Computed values

Q: What does HSE give for BaMgOS (space group P6₃mc, no. 186)?
A: The elastic Debye temperature is 303.4 K.

Q: What does BLYP give for Ca2AuMg (space group P4/mmm)?
A: The elastic Debye temperature is 218.6 K.

Task: estimate the rVV10 result for HgSe₂Sn (space group P4/mmm, no. 123).
Answer: elastic Debye temperature 185.7 K

Q: What does GGA-PBEsol give for TlInBr3 (space group R3)?
A: The elastic Debye temperature is 93.00 K.

Task: estimate the r²SCAN result for Lu₂SbTe (space group P4/mmm, no. 123).
Answer: elastic Debye temperature 231.1 K

Q: What does vdW-DF3-opt1 give for AgInY₂ (space group P4/mmm, no. 123)?
A: The elastic Debye temperature is 244.9 K.

Q: What does GGA-PBEsol give for BaSr3Ca2O6 (space group C2/m)?
A: The elastic Debye temperature is 444.4 K.

Q: What does GGA-PBEsol give for Hg2Zn3S4Se (space group R3m)?
A: The elastic Debye temperature is 235.0 K.

Q: What does HSEsol give for BaHgInPd (space group R3m, no. 160)?
A: The elastic Debye temperature is 143.2 K.

Task: estimate the GGA-PBEsol result for CaPb₂S₃ (space group P3̄m1, no. 164).
Answer: elastic Debye temperature 266.3 K

Task: estimate the GGA-PBEsol result for BaPdO3 (space group P6322).
Answer: elastic Debye temperature 319.3 K

Q: What does GGA-PBEsol give for Pt₂Si₂Zn (space group C2/m, no. 12)?
A: The elastic Debye temperature is 316.5 K.

Q: What does HISS give for AgGaMg₂Te₄ (space group I4̄2m, no. 121)?
A: The elastic Debye temperature is 192.3 K.

Task: estimate the PET-OMat-S (machine-learned potential) result for CCa₂Os₂Si₂ (space group C2/m, no. 12).
Answer: elastic Debye temperature 366.0 K

Q: What does GGA-PBEsol give for BGa₃N₂P₂ (space group P3m1, no. 156)?
A: The elastic Debye temperature is 553.0 K.

Q: What does GGA-PBEsol give for Sr2PdH4 (space group I4/mmm)?
A: The elastic Debye temperature is 300.2 K.

Task: estimate the GGA-PBEsol result for CN₃V₄ (space group Cmm2, no. 35).
Answer: elastic Debye temperature 1003 K

Q: What does GGA-PBEsol give for Sc6GaN7 (space group Immm)?
A: The elastic Debye temperature is 833.0 K.

Task: estimate the rVV10 result for CdF₆Tl (space group P1̄, no. 2) (remark: doubtful: it relaxed to a cell whose proportions differ from the given one's by over 8%).
Answer: elastic Debye temperature 179.4 K

Task: estimate the PET-OMat-S (machine-learned potential) result for As₂Ga₅PSb₂ (space group Imm2, no. 44).
Answer: elastic Debye temperature 292.7 K

Task: estimate the GGA-PBEsol result for Ti3MoSi2Ge2 (space group Pmm2).
Answer: elastic Debye temperature 466.0 K

Q: What does GGA-PBEsol give for Li₃Lu₂ScSe₆ (space group P3̄1m, no. 162)?
A: The elastic Debye temperature is 277.5 K.

Task: estimate the PET-OMAD-S (machine-learned potential) result for In₂SSnTe₄ (space group P1, no. 1).
Answer: elastic Debye temperature 128.4 K

Q: What does GGA-PBEsol give for Nb₂ReZn (space group P4/mmm, no. 123)?
A: The elastic Debye temperature is 331.3 K.

Q: What does GGA-PBEsol give for H₂SSr₂ (space group P3̄m1, no. 164)?
A: The elastic Debye temperature is 350.8 K.

Q: What does GGA-PBEsol give for Al₂As₂InN (space group Imm2, no. 44)?
A: The elastic Debye temperature is 371.9 K.

Q: What does GGA-PBEsol give for BaBiFSr (space group P4/nmm, no. 129)?
A: The elastic Debye temperature is 152.6 K.

Q: What does LDA give for AuTi₂ (space group I4/mmm, no. 139)?
A: The elastic Debye temperature is 305.9 K.

Q: What does HSE give for Sn₂Zr (space group Cmcm, no. 63)?
A: The elastic Debye temperature is 310.1 K.

Task: estimate the HSE12s+SOC result for CuTa (space group P6̄m2, no. 187).
Answer: elastic Debye temperature 274.1 K

Q: What does HSE06+D3(BJ) give for Au₂OP₂Se₃ (space group Cm, no. 8)?
A: The elastic Debye temperature is 183.6 K.

Task: estimate the GGA-PBEsol result for O₄SiZn₂ (space group I4̄2m, no. 121).
Answer: elastic Debye temperature 417.1 K
In the lab, O4SiZn2 (willemite, R-3) shows a Debye temperature of 815 K (298 K, calorimetric, effective value from room-temperature heat capacity).